Simulation summary

crystal	system	method	remark	log10 of the Eyring rate per bond in s⁻¹ (80 °C, 1 mol/L of etchant)
aqueous cleavage of the Si-O bond of SiH(SiH3)2-OH (a cluster model of silicon) by F⁻	microsolvated by 3 extra waters, 1 mol/L etchant, associative route	LC-ωPBE-D3(BJ)/SMD//B3LYP-D4	this method missed its lab check; the change with temperature is unreliable	-2.0